| compound | case | theory | remark | d(Cl_ads–Ru_surf), shortest [angstrom] | d(Hf_ads–Ru_surf), shortest [angstrom] | d(Hf_ads–O_surf), shortest [angstrom] | elevation of the precursor's Hf above the highest non-hydrogen atom of the undisturbed layer [angstrom] | Q<sub>Bader</sub>(adsorbate) [e] |
|---|---|---|---|---|---|---|---|---|
| Ru(0001)-(2×2)-O (0.25 ML, hcp sites) | HfCl4 adsorbed on a full inhibitor layer of (dimethylamino)trimethylsilane (bound by SiMe3(NMe2) → SiC3H9* + C2H6N*; 1.1 per nm²), cell footprint 1.76 nm² | r2SCAN+rVV10 | the inhibitors move aside, over an unknown barrier | 2.46 | 2.78 | 2.06 | -1.4 | -0.15 |